Computed values

Within r2SCAN+SOC, monoclinic HgPb₂S₂I₂ [C2/m] (remark: doubtful: it includes the strain energy of another functional's geometry) is found to have a formation energy of -0.61 eV/atom.
Within MACE-MPA-0 (machine-learned potential), tetragonal ordered Al₂Sn₀.₅Ge₀.₅Te [I4̄] is found to have a formation energy of -0.14 eV/atom.
Within PET-OMat-S (machine-learned potential), GdPd2GaSi2 [Cmmm] is found to have a formation energy of -0.66 eV/atom.
Within LDA, orthorhombic ordered Mg₀.₅Cd₀.₅S [Pmc2₁] (remark: doubtful: it includes the strain energy of another functional's geometry) is found to have a formation energy of -1.09 eV/atom.
Within PBEsol, rhombohedral ordered GaAs₀.₃₇₅P₀.₁₂₅Sb₀.₅ [R3̄m] is found to have a formation energy of -0.02 eV/atom.
rhombohedral AlIn₆P₂As₅ [R3m] was studied in SCAN+rVV10 (remark: doubtful: it includes the strain energy of another functional's geometry), where its formation energy equals -0.33 eV/atom.
Within HSE06, monoclinic Sc₁₀Sb₃As₅Se₂ [Pm] is found to have a formation energy of -1.50 eV/atom.
orthorhombic InAu₂ [Cmc2₁] was studied in r²SCAN (remark: doubtful: it includes the strain energy of another functional's geometry), where its formation energy equals -0.17 eV/atom.
tetragonal Cu₂MgSiSe₄ [I4̄2m] was studied in GAM (remark: doubtful: it includes the strain energy of another functional's geometry), where its formation energy equals -0.31 eV/atom.
Within rev-vdW-DF2, monoclinic VTi₂S₄Te₂ [C2/m] is found to have a formation energy of -1.07 eV/atom.
Within HSE06, monoclinic CoCu₄Si₂S₇ [C2] (remark: not the ground state) is found to have a formation energy of -0.66 eV/atom.
Within SevenNet-l3i5 (machine-learned potential), tetragonal Zr₅Te₄ [I4/m] is found to have a formation energy of -0.86 eV/atom.
Within r2SCAN+D3(BJ)+SOC, orthorhombic BiSrAs [Cmcm] (remark: doubtful: it includes the strain energy of another functional's geometry) is found to have a formation energy of -0.84 eV/atom.
Within optB86b-vdW, hexagonal Al₉Ir₂Ca [P6/mmm] (remark: doubtful: it includes the strain energy of another functional's geometry) is found to have a formation energy of -0.51 eV/atom.
Within HSE06, orthorhombic CdCa₃O₂S₂ [Pmm2] is found to have a formation energy of -2.16 eV/atom.
trigonal AlWN₂ [P3m1] was studied in optB86b-vdW (remark: doubtful: it includes the strain energy of another functional's geometry), where its formation energy equals -0.87 eV/atom.